Simulation summary

orthorhombic CsH2AsO4 / M06-SX / theoretical largest spacing between adjacent energy levels near the Fermi level 6.402 eV / theoretical ε(lowest unoccupied) − ε(highest occupied) 6.402 eV
YRhAl4Ge2 (No. 166) / OFR2 / D(E) averaged from about 0.4 eV below to about 0.4 eV above EF 0.260 states/eV per atom
Mg3AgCu2 (No. 123), neutral copper-site vacancy, 24 atoms per supercell, pure elements as reference / r²SCAN-L (remark: doubtful: it includes the strain energy of another functional's geometry) / defect formation enthalpy ΔHf 0.52 eV
Sc3NiPtCu3 (No. 190) / PET-OMat-S (machine-learned potential) / V/N 16.6 Å³ per atom
Mg4In3 (No. 71) / MACE-MPA-0 (machine-learned potential) / V/N 23.5 Å³ per atom
MgGaAlSe2Te2 (No. 1), selenium-site bismuth (site 1 of 2), substitution level 1/10 / r²SCAN+D3(BJ) (remark: doubtful: it includes the strain energy of another functional's geometry) / ΔE_sub 2.62 eV
SnGeSb4Te8 (No. 6) / rVV10 / E_f -0.14 eV atom⁻¹
WPd4 (I4/m) / MACE-MPA-0 (machine-learned potential) / compression modulus 213 GPa
AgCd2AlS4(100) (No. 121), 8.6 Å thick / HSE03 / electron affinity χ 4.64 eV
BaNiO2 (Cmcm), Rh substituting for Ni, 1 in 8 / HSE06 hybrid DFT / theoretical largest spacing between adjacent energy levels near the Fermi level 1.841 eV / theoretical ε(lowest unoccupied) − ε(highest occupied) 1.841 eV / net μ_spin per cell 1 Bohr magnetons / maximum spin magnetic moment on a single atom 0.562 Bohr magnetons
VCrFe2 (No. 216) / SOGGA / magnetization M 0.75 Bohr magnetons per atom
IrCoCuAl (No. 216) / SevenNet-0 (machine-learned potential) / frequency of the lowest Γ-point optical mode (negative values denote imaginary frequencies) 122.2 1/cm
KNaZnSe2, (001) thin film, ~8 Å thick, indexed on the ordered crystal's axes, outermost Se replaced by S / HSE06 hybrid DFT / electron affinity χ 2.14 eV
K2NaZnF6 (I4/m), Rb substituting for K, 1 in 6 / PET-OMAD-S (machine-learned potential) / ΔE_sub 0.01 eV
YbAl3 (Pm-3m) / DFT (PBEsol) / D(E) averaged from about 0.2 eV below to about 0.2 eV above EF 0.669 states/eV per atom / average electron speed at the Fermi level 3.679 10⁵ m/s
SrMnIrP2(100) (No. 119), 7.9 Å thick / DFT (PBEsol) / ⟨dNN⟩ 2.432 angstrom / distance between the top and bottom atomic planes of the slab 6.631 angstrom / shortest interatomic contact 2.216 angstrom